| Formula | Space group | Case | Theory | Remark | Result |
|---|---|---|---|---|---|
| NH adlayer/C49-TiSi₂(021) (Si-terminated, a < c < b) | - | slab cell with a surface area of 1.36 nm² | rev-vdW-DF2 | not checked against measurements; the surface itself rearranges; a forced packing, past saturation | adlayer formation energy per adsorbate at 16.2/nm², with gaseous NH₃ and H₂ as reference states -0.26 eV |
| Rh | No. 225 | substitutional Sn | PBEsol + defect scattering theory | - | residual resistivity per atomic percent in the dilute limit 3.35 μΩ cm per at.% |
| GaN | No. 216 | three-layer (111) twin lamella, for the pair of interfaces, repeat distance 55 Å | r2SCAN | not checked against measurements; a shift away from the gap comes only from the repetition | calculated band gap reduction 0.019 eV; ΔEv relative to the perfect crystal 0.029 eV; E_CBM − E_CBM(perfect crystal) 0.011 eV |
| hydroxylated monoclinic ZrO2(-111), with 4.5 bridging OH per nm² | - | reaction OH* + MeSO3H → O3SMe* + H2O (surface group's replacement), 1.33 nm² cell | HSE06-D3(BJ)//r2SCAN+rVV10 | not checked against measurements | pre-reaction adsorption energy, negative when bound -1.43 eV |
| polar Pca2₁ ZrO₂ containing Y on 18.8% of cation sites together with compensating O-site vacancies on 4.69% of O sites | - | at zero stress, single quasirandom Zr₂₆Y₆O₆₁ supercell without domain walls, tensor axes: 1 long axis, 3 along P (P = 0 in fluorite) | HSE06 | not checked against measurements; the polar phase is strongly distorted; a more distorted form of the stress-free polar phase is lower | piezoelectric tensor component d33 0.3 pm/V; piezoelectric tensor component d31 2.2 pm/V; piezoelectric tensor component d32 -1.3 pm/V; piezoelectric tensor component d15 3.8 pm/V; piezoelectric tensor component d24 12.0 pm/V; d33,f (clamped film, along c) 0.31 pm/V |
| Al(N(CH3)2)2Cp adsorbed on Al-terminated θ-CuAl2(001) | - | - | detailed balance with unit sticking on RPBE//rev-vdW-DF2 | the same calculation in rev-vdW-DF2 missed its lab check on binding energies | log10 of the desorption rate constant in s⁻¹ at 200 °C 10.8; log10 of the desorption rate constant in s⁻¹ at 300 °C 12.5; log10 of the desorption rate constant in s⁻¹ at 400 °C 13.6 |
| gas-phase reaction Sb(tBu)3 → Sb(tBu)2 + tBu | - | - | PBE0-D3(BJ) | - | ΔH_diss(298 K) of the bond 182.7 kJ mol⁻¹; ΔS(298 K, 1 bar) for the reaction 224 J/(mol K) |
| amorphous SiO2 with 4.1 OH per nm² | - | band of the antisymmetric C-H stretch of CH3 bonded to C (2 modes per cell) at the reacting site after the step O-H* + Si(nPr)Cl3 → O-Si(nPr)Cl2* + HCl, 1.5 nm² cell | r2SCAN+rVV10 | such values missed their lab check in r2SCAN+rVV10; one small patch, and a learned potential made the glass; the product may have lower forms | harmonic freq. (intensity-weighted avg.) 3098 cm-1; fundamental frequency in the Morse oscillator model 2969 cm-1; harmonic wavenumber ν̃ of the deuterated analogue (D instead of H) 2295 cm-1 |
| clean (110) surface of tungsten in comparison with amorphous SiO₂ bearing 4.1 OH per square nanometer | - | initial uptake of tricarbonyl(trimethylenemethane)ruthenium after the inhibitor 3-hexyne (100 Pa; a layer with a one-molecule gap in each cell wherever it stays), p_precursor = 10 Pa | transition-state theory on r2SCAN+rVV10 (no better than guessing on published processes) | this method missed its lab check on sticking probabilities; first steps on ideal surfaces, not a film's selectivity; one patch of a glass that a learned potential made; the reference surface relaxed to a lower form; the slab has a lower form; this approach missed its lab check on selectivity; uptake on W(110) is rough | log10 of the uptake rate ratio of W(110) to SiO₂ at 150 °C 6.0 |
| rutile-structured TiO₂ with 2 aluminum substituted for titanium and 2 interstitially incorporated hydrogen per 8 formula units | - | space group P1, fully optimized lattice, most stable atomic arrangement found | PBEsol | not checked against measurements | wavenumber of the lowest-lying optic mode at the Brillouin-zone centre (26-atom cell, no LO–TO splitting) 100 cm-1; max. optical phonon freq. at Γ (26-atom cell, no NAC) 3191 cm-1 |
| t-phase Hf₀.₅Zr₀.₅O₂ (space group P42/nmc) | - | film constrained in plane to the (101) net of the polar phase, biaxially strained by -2%, own lowest-energy orientation, alloy modeled by one Hf₁₆Zr₁₆O₆₄ SQS | r2SCAN | not checked against measurements | calculated band gap Eg 4.85 eV |
| polar Pca2₁ ZrO₂ containing Gd on 6.25% of cation sites together with compensating O-site vacancies on 1.56% of O sites | - | Zr₃₀Gd₂O₆₃ SQS (one configuration), (001) film, in-plane strain +1% biaxial, single domain, long axis labelled 1, polarization axis labelled 3 with its sense taken from the fluorite parent | PBEsol | not checked against measurements | effective thin-film piezoelectric coefficient d33,f (substrate-clamped, along the surface normal) -4.30 pm/V |
| amorphous Al2O3 with 7.2 OH per nm² | - | Mo(CO)6 adsorbed on a full inhibitor layer of pivalic acid (bound by tBuCOOH + OH* → C5H9O2* + H2O; 3.6 per nm²), 1.11 nm² cell | r2SCAN+rVV10 | not checked against measurements; one patch of a glass that a learned potential made; the slab has a lower form | molecular adsorption energy (negative if bound) -0.37 eV |
| NbSi₂ | No. 180 | P in an interstitial position | r2SCAN + defect scattering theory | not checked against measurements | isotropic average of the dilute-limit defect resistivity per at.% 62.7 μΩ cm per at.%; residual resistivity increase per at.% of defects along [100], dilute limit 77.0 μΩ cm per at.%; out-of-plane (c-axis) residual resistivity per at.%, dilute limit 34.1 μΩ cm per at.% |
| Ti at an Nb site in a-NbN | - | mean across local environments, one per site | r2SCAN | a learned potential made the glass | Bader charge of Ti 1.63 e; Bader volume of Ti 9.1 Å³; Ti magnetic moment 0.0 μB; minimum interatomic distance to Ti 2.09 Å |
| amorphous In-Ga-Zn oxide (In:Ga:Zn = 2:1:1) | - | Ga atom (bonded to 4 O; 3.17 Å from the defect) at interstitial H (charge -1; as H on metal; nearest metals Ga at 1.8 Å, In at 2.0 Å, Zn at 2.5 Å, In at 3.1 Å and Ga at 3.2 Å) | LAK on r2SCAN geometries | such values missed their lab check; a learned potential made the glass; usually not the lowest form at this charge | C_Q(⁷¹Ga) 19.7 MHz |
| InGaZnO₄ (amorphous, low density, 5.24 g/cm³) | - | H atom (neighbours Ga at 1.64 Å (which has 4 O), Zn at 1.78 Å (3 O); nearest O at 2.79 and 2.82 Å) at an O vacancy holding two H (charge +1; as one H on metal and a hydroxyl; the missing O was bonded to 1 In, 1 Ga and 1 Zn; nearest metals Ga at 1.7 Å, Zn at 2.0 Å, Zn at 2.9 Å, In at 3.0 Å and In at 3.6 Å) | LAK on r2SCAN geometries | a learned potential made the glass | s contribution to the local spin moment in the PAW sphere 0.002 electrons |
| reaction Ir(EtCp)(cod)* → Ir(cyclo[CCH2CH2CHCHCH2CH2CH])(EtCp)* + H* on Ir(111) precovered with 0.6 (EtCp) per nm² | - | 1.61 nm² cell, cod: 1,5-cyclooctadiene | harmonic transition-state theory on optB88-vdW//rev-vdW-DF2 | the same calculation in rev-vdW-DF2 missed its lab check on clean surfaces' barriers; may be too fast, as any rise to the separated fragments isn't counted | log10 of the forward rate coefficient in s⁻¹ at 200 °C 7.1; log10 of the forward rate coefficient in s⁻¹ at 300 °C 8.1; log10 of the forward rate coefficient in s⁻¹ at 400 °C 8.8 |
| amorphous In-Ga-Zn-O (In:Ga:Zn = 2:2:1) | - | Ga atom (bonded to 4 O at 1.83 to 1.88 Å), melt-quench model no. 5, without defects | HSE06 on r2SCAN geometries | such values missed their lab check; a learned potential made the glass | C_Q(⁷¹Ga) 19.9 MHz |
| SiC | No. 186 | (0001) 1SSF(4,2), 6H stacking, Zhdanov sequence taken in the direction of the Si face, stretched by 3% along the plane normal, with the work term for that stress held constant, periodic fault separation of 47 Å | HSE06 on r2SCAN geometries | not checked against measurements | calculated band gap of the perfect crystal 2.792 eV |
| Hf-alloyed SrTiO₃ perovskite with 1 Hf on the Ti sublattice per 4 formula units | - | (111) epitaxy on SrRuO₃, misfit fully accommodated elastically, film symmetry P1 | r2SCAN+rVV10 | not checked against measurements; for one orientation of the dopants | effective co-ordination number of hafnium 6; max. Hf displacement from ideal site 0.02 Å; mean bond distance around Ti 1.948 Å; shortest bond distance involving titanium 1.867 Å; effective co-ordination number of titanium 5.9; max. Ti displacement from ideal site 0.10 Å |
| dissociation of adsorbed N₂ into 2 adsorbed N atoms on Ru(0001) at an O precoverage of 11.8 nm⁻² | - | slab cell with a surface area of 1.02 nm² | RPBE//rev-vdW-DF2 | not checked against measurements | ΔE_rxn (species adsorbed separately) 0.80 eV |
| quartz-type GeO₂ | - | Al-on-Ge substitution, lowest-energy configuration for each charge state | HSEsol | not checked against measurements | (1+/0) level relative to the valence band maximum 0.47 eV; rate of change with pressure of ET − EV for the (+1/0) level -2 meV/GPa; d(EC − ET)/dp, +1/0 level 46 meV/GPa |
| bare Cu(111) | - | reaction HfCp(NMe2)3 → C11H22HfN3* + H* (by C-H scission; HfCp(NMe2)3 = (cyclopentadienyl)tris(dimethylamido)hafnium) at a full inhibitor layer of hexanethiol (bound by HexSH → C6H13S* + ½ H2; 6.1 per nm²), less one molecule per cell,, 1.48 nm² cell, gas at 10 Pa | transition-state theory on rev-vdW-DF2//r2SCAN+rVV10 | not checked against measurements; a lower path may exist; a surface atom is drawn up, over an unknown barrier; from a constrained structure, not a true saddle; the final products' energy is unknown; with estimated vibrations | lg(r_net / s⁻¹) per site, competing pathways excluded, T = 150 °C -41.9; lg(r_net / s⁻¹) per site, competing pathways excluded, T = 250 °C -34.4; lg(r_net / s⁻¹) per site, competing pathways excluded, T = 350 °C -29.3 |
| rhombohedral perovskite LaAlO₃ | - | oxygen divacancy, lowest-energy configuration for each charge state | DD-r2SCAN | rough, as the host's stress is far from linear; a doubtful electronic state; its two charges lie on unlike sites or axes; not checked against measurements | rate of change with pressure of ET − EV for the (+2/+1) level -6 meV/GPa; d(EC − ET)/dp, +2/+1 level -3 meV/GPa |
| gas-phase dissociative electron attachment e⁻ + CoMe2 → CoMe + CH3⁻ | - | - | CCSD(T)//ωB97X-D3(BJ) | not checked against measurements; spin-contaminated | 0 K thermochemical limit for the reaction 2.19 eV |
| the reaction MoHOCl3* → MoOCl3* + H* on Mo(110) | - | - | harmonic transition-state theory on rev-vdW-DF2 | this method missed its lab check on barriers; only an estimate, as no saddle converged | log10 of the forward rate coefficient in s⁻¹ at 200 °C 9.1; log10 of the forward rate coefficient in s⁻¹ at 300 °C 9.8; log10 of the forward rate coefficient in s⁻¹ at 400 °C 10.4; log10 of the backward rate constant in site⁻¹ s⁻¹ at 300 °C and unit coverages 5.3 |
| perovskite phase of BaZrO₃ | - | (111) epitaxial film at a biaxial misfit strain of +2%, R3̄c phase, pseudocubic axes chosen so that a ≤ b ≤ c | LDA | the same calculation in r2SCAN+rVV10 missed its lab check; r2SCAN+rVV10 missed a lab check of how strain shifts anatase's soft mode | a-axis soft-mode frequency 101 cm-1; soft-mode frequency ωs in the b direction 101 cm-1; c-axis soft-mode frequency 101 cm-1; relative contribution of the soft mode to the lattice dielectric constant along a 0.36; b-axis soft-mode contribution normalized to the b-axis ionic dielectric constant 0.10; relative weight of the soft mode in the phonon part of the permittivity (E ∥ c) 0.10 |
| gas-phase reaction GaMe2(SiCl3) → GaMe2 + SiCl3 | - | - | r2SCAN-D4//PBE0-D3(BJ) | not checked against measurements | ΔH_diss(298 K) of the bond 279.8 kJ mol⁻¹ |
| the gas-phase reaction Rh(allyl)(CO)2 + H2 → RhH(CO)2 + propene | - | - | CCSD(T)//PBE0-D3(BJ) | not checked against measurements | ΔH(298 K) of reaction 112.1 kJ mol⁻¹ |
| gas-phase reaction Si(CH3)3(N(CH3)2) + cyclo[OSiH2OSiH2] → Si(CH3)3(OSiH2OSiH2N(CH3)2) | - | second reactant: a molecular model of a siloxane ring of two Si; surface modeled: silica | transition-state theory with Eckart tunneling on ωB97M-V//ωB97X-D3(BJ) | not checked against measurements; overstated, as the saddle lies below the reactants | log10(k∞/k_coll) at 100 °C -8.0; log10(k∞/k_coll) at 200 °C -7.8; log10(k∞/k_coll) at 300 °C -7.7; log10(k∞/k_coll) at 400 °C -7.5 |
| one He atom on free-standing pristine monolayer h-BN | - | - | rev-vdW-DF2 on r2SCAN+rVV10 geometries | r2SCAN+rVV10 missed its lab check on the few such cases measured | energy of the physisorbed state relative to the separated adsorbate and surface -0.021 eV |